crystal & symmetry & system & method & remark & result \\
\hline
single S atom inserted into amorphous TiN & - & in one cell, at the highest saddle of the easiest endless path, with nearby atoms Ti 2.22, Ti 2.25, Ti 2.32, Ti 2.39, Ti 2.47 Å away & r2SCAN meta-GGA & a learned potential made the glass; no mode is imaginary here, as the unstable one also moves the host & lowest of the three normal-mode frequencies of sulfur in a rigid host 251 cm⁻¹; median of the three sulfur vibration frequencies in the frozen-host approximation 345 cm⁻¹; wavenumber of the highest of three localised sulfur modes in a rigid host 511 cm⁻¹ \\
wurtzite BeO & P63mc & F on O's site, charge -1, atom: F with 3 Be at 1.49 to 1.77 Å, part of the defect & r2SCAN ΔSCF & such values missed their lab check, which had only other elements & F 1s binding energy minus that of fluorine substituting for oxygen in charge state +1 -3.35 eV; F 1s BE shift due to initial-state effects, relative to the F-on-O defect at q = +1 -3.42 eV; final-state relaxation contribution to the F 1s BE shift (reference: F on the O sublattice at charge +1) 0.07 eV \\
cubic In₂O₃ & - & zinc on the indium site next to zinc on the indium site, charge 0, on the In site with 6 O at 2.13 to 2.23 Å, atom: In with 5 O at 2.10 to 2.20 Å, 3.5 Å from the defect & r2SCAN ΔSCF & such values missed their lab check, which had only other elements & indium 3d core-electron binding energy minus its value at the same site in the defect-free lattice 0.25 eV; In 3d binding energy minus its site-averaged value in the defect-free lattice 0.26 eV; initial-state contribution to the In 3d core-level shift relative to the same site in the perfect crystal 0.30 eV; screening contribution to the In 3d binding-energy shift with respect to the corresponding site in the pristine crystal -0.05 eV \\
2H-AlN & - & yttrium on the aluminum site next to yttrium on the aluminum site, charge -1, spin 1/2, about Cs symmetry, nucleus: N with 4 Al at 1.87 to 1.94 Å, 3.64 Å from the atom with the most spin & DD-PBE0 on HSE06 geometries & the sign means little, as η is near 1 & ¹⁴N NQCC 0.16 MHz \\
splitting of surface-bound H₂O into surface-bound OH and one hydrogen adatom on ruthenium (0001) precovered with methylcyclopentadienyl at an areal density of 1.9 nm⁻² & - & supercell area of 1.59 nm² & optB88-vdW//rev-vdW-DF2 & the same calculation in rev-vdW-DF2 missed its lab check on clean surfaces' barriers; the clean surface's cell may differ in width & ΔETS relative to the clean surface (gas-phase reference for both) -0.09 eV \\
H-covered diamond(001)-2×1 & - & neutral Si atom on C's site, 1.01 nm² cell & ωB97M-V//r2SCAN+rVV10 & r2SCAN+rVV10 missed its lab check & segregation energy from layer 9 to the surface layer, negative if favorable -3.14 eV; E(layer 2) − E(layer 9) -2.06 eV; E_seg, 9th → 3rd layer, between dimer rows (negative if favorable) -1.89 eV; ΔE_seg (L9 → L3, sub-dimer-row site), <0 favourable 0.24 eV; ΔE_seg (L9 → L4, trough site between dimer rows), <0 favourable -1.09 eV; E_seg, 9th → 4th layer, under a dimer row (negative if favorable) 0.80 eV \\
clean β-Si₃N₄(0001) surface & - & F atom (bonded to Si of the surface; one of 2 alike) of reacted F2 (split into 2 × F (on Si)), adsorbate coverage of 0.67 per nm² & PBEsol ΔSCF on r2SCAN+rVV10 geometries & not checked against measurements; the surface is metastable, as it has a lower form; other products may be lower & F 1s core-level shift with respect to F bound to another F in gaseous F₂ -5.90 eV \\
amorphous 2:1:2 indium-gallium-zinc oxide & - & Zn atom (bonded to 4 O at 1.91 to 2.05 Å), pristine, quenched model 7 & HSE06 on r2SCAN geometries & such values missed their lab check; a learned potential made the glass & ⁶⁷Zn quadrupolar coupling constant C_Q -21.3 MHz \\
Si cluster model SiH(SiH₃)₂-H undergoing Si-H oxidation by aqueous HO₂⁻ & - & without extra explicit H₂O, c(etchant) = 1 mol/L, stepwise oxidation route & ωB97M-V/SMD//B3LYP-D4 & this method missed its lab check; with so few waters the separated reactants lie too high, so the etchant seems too reactive & ΔG(separated reactants → reactant complex) at 25 °C 23.7 kJ/mol; ΔG(separated reactants → intermediate adduct) at 25 °C -8.3 kJ/mol; ΔG(separated reactants → product complex) at 25 °C -424.2 kJ/mol \\
amorphous In-Ga-Zn oxide (In:Ga:Zn = 5:1:6) & - & Ga atom (bonded to 4 O; 3.66 Å from the defect) at an O vacancy (charge 0; the missing O was bonded to 2 In and 2 Zn; nearest metals In at 1.8 Å, In at 1.9 Å, Zn at 2.0 Å, Zn at 2.6 Å and Ga at 3.7 Å) & LAK on r2SCAN geometries & such values missed their lab check; a learned potential made the glass & ⁷¹Ga NMR quadrupolar coupling parameter C_Q -10.8 MHz \\
N at the O site near the Al₀.₂₅Ga₀.₇₅N(0001) interface with Al₂O₃ on top & - & a-Al₂O₃ on Ga-face Al₀.₂₅Ga₀.₇₅N(0001), interface 1, 1.0 Å into the a-Al₂O₃, 2 Al + 1 Ga neighbours & r2SCAN meta-GGA & one site in one model; a nearby site is lower; a lower state of another sort isn't counted; includes a wider rearrangement of the stack; not converged with the cell's size; the same calculation in HSE06 missed its lab check & effective correlation energy U (negative for negative-U behavior), charge state +3 0.40 eV; effective correlation energy U (negative for negative-U behavior), charge state +2 0.79 eV \\
oxidation of the Si–Ge bond in SiH₃-GeH₃ (a cluster model of SiGe) by aqueous H₂O₂ in the presence of HF & - & stepwise oxidation mechanism, with 3 additional explicit waters, etchant as a preformed complex at 1 M & ωB97M-V/C-PCM//B3LYP-D4 & this method missed its lab check; ωB97M-V's barriers for Ge and SiGe are far above those from measured etch rates & Gibbs free energy barrier at 25 °C (largest rise from the reactants or any preceding minimum) 138.8 kJ/mol; log10 of the Eyring rate constant per bond (s⁻¹) at 25 °C and 1 M preassociated etchant -11.5 \\